[r²SCAN] As3 Y2 Zr1(1 0 0) surface (space group I4/mmm), d_slab = 8.0 Å: specific surface energy = 1.36 J m-2
[r²SCAN] TiTaMnIr (space group F-43m), (110) surface, 4.3 Å film (remark: doubtful): density of electronic states g(E) within roughly 0.2 eV on either side of the Fermi level = 0.882 states/eV per atom, DOS spin polarization near EF = -21.38 %, highest spin magnetic moment among all atomic sites = 2.547 Bohr magnetons
[r²SCAN] Mo1 N1 Ta1 (space group P4/nmm), substitutional Li impurity at the Mo site, substitution level 1/8: density of electronic states g(E) within roughly 0.4 eV on either side of the Fermi level = 0.332 states/eV per atom
[vdW-DF3-opt1] Ag6 Sn1 Zn6 (space group C2/m), substitutional Mg impurity at the Zn site (site 1 of 2), substitution level 1/12: density of electronic states g(E) within roughly 0.4 eV on either side of the Fermi level = 0.277 states/eV per atom